Computed values

BaPbHf2O6 (barium lead hafnium oxide) [#123], applied [110]–[001] shear of +6.75%
functional: GGA-PBEsol
remark: doubtful
me*: 0.88 m₀

Na5AgF6 (sodium silver fluoride) [#10], +2.4% [100] uniaxial strain
functional: PBE+D3
me*: 0.70 m₀

ordered PbS0.75Te0.25 [#8]
functional: GGA-PBEsol
me*: 0.45 m₀

BaGeO2, two-dimensional (2D) nanosheet, at the lattice parameters of PbGeO2
functional: WC
remark: doubtful: the pseudopotential, basis or grid may have caused an error
me*: 1.35 m₀

Pb2ZrHfO6 [R3m], +1.6% uniaxial strain along [0001], other dimensions held
functional: r2SCAN meta-GGA
me*: 0.37 m₀

hexagonal cadmium(II) telluride
functional: GGA-PBE
me*: 0.06 m₀
expt.: CdTe (zincblende, F-43m): electron mass = 0.1 m_e

BaPbZr2O6 (barium lead zirconium oxide) [#38], at p = 12 GPa
functional: SCAN
me*: 0.92 m₀

GeC5 [P3m1]
functional: GFN1-xTB (tight binding)
me*: 0.90 m₀

ordered W0.5Mo0.5Te2 [#164], (0001) plane strained biaxially by +1.6%, remaining dimensions unchanged
functional: DFT-LDA
remark: doubtful
me*: 0.80 m₀

NaSbTe2 [#166], +2.4% [0001] uniaxial strain
functional: DFT-LDA
me*: 0.13 m₀

Zr3N2O3 [Cmc21], -2.25% biaxial strain in the (001) plane
functional: AM05
me*: 1.06 m₀

In3GaSe3S [P3m1], +1% biaxial strain in the (0001) plane, other dimensions held
functional: PBE+D3(BJ)
remark: doubtful: the gap is so narrow that the bands may be inverted
me*: 0.07 m₀

InSbSe2Te [#160]
functional: PBE+D3(BJ)
remark: doubtful: the gap is so narrow that the bands may be inverted
me*: 0.20 m₀

Li4SrS2Br2 [#123]
functional: GGA-PBE
me*: 0.65 m₀

pyrophanite (manganese metatitanate) [#148], -1% [0001] uniaxial strain
functional: SCAN
remark: doubtful
me*: 2.71 m₀

AgLi3H8N4 [#82], (001) plane strained biaxially by +3%, remaining dimensions unchanged
functional: GGA-PBEsol
me*: 0.50 m₀

ordered Mg0.25Cd0.375Zn0.375O [#156], biaxially strained by -1.2% in the (11-20) plane
functional: GGA-PBEsol
remark: doubtful: the gap is so narrow that the bands may be inverted
me*: 0.13 m₀

KBiO2 (potassium bismuth oxide) [#166], at the lattice parameters of RbBiO2
functional: r2SCAN+SOC
me*: 0.37 m₀

ordered Mg0.5Cd0.5Se0.75Te0.25 [#25]
functional: GGA-PBE
me*: 0.13 m₀

Zn2SSe [Cm], -1% biaxial strain in the (100) plane
functional: GGA-PBEsol
me*: 0.13 m₀

AsSb3STe5 [R3m]
functional: LAK
remark: doubtful: the gap is so narrow that the bands may be inverted
me*: 0.15 m₀

SrPbHfTiO6 [#82]
functional: LAK
remark: doubtful
me*: 0.93 m₀

cubic barium dichloride, -0.75% [001] uniaxial strain
functional: r2SCAN meta-GGA
me*: 0.41 m₀

15R-SiC [R3m], +1% biaxial strain in the (0001) plane
functional: AM05
me*: 0.34 m₀
expt.: unstrained SiC (15R, R3m): electron mass = 1 m_e

h-boron nitride [#194], (0001) plane strained biaxially by +2%, remaining dimensions unchanged
functional: BLYP
me*: 0.52 m₀

ordered GaSe0.5S0.5 [#186]
functional: revPBE+D3
me*: 0.16 m₀

zirconium chloride [#13], at p = 4 GPa
functional: r2SCAN+D3(BJ)
me*: 1.50 m₀

MgCdTe2 [P3m1], -0.75% biaxial strain in the (0001) plane
functional: GGA-PBEsol
me*: 0.11 m₀

BaSr2Sn3O9 (barium strontium tin oxide) [#123], (001) plane strained biaxially by +3%, remaining dimensions unchanged
functional: GGA-PBE
remark: doubtful: the gap is so narrow that the bands may be inverted
me*: 0.12 m₀

ordered W0.5Mo0.5S1.5Se0.5 [#8], (100) plane strained biaxially by -3%, remaining dimensions unchanged
functional: PBE+D3(BJ)
remark: doubtful
me*: 0.45 m₀

HfSi6C7 [R3m]
functional: GFN1-xTB (tight binding)
remark: doubtful
me*: 5.35 m₀

HgAl2Te4 (mercury aluminum telluride) [#82], at p = 1 GPa
functional: GGA-PBEsol
me*: 0.26 m₀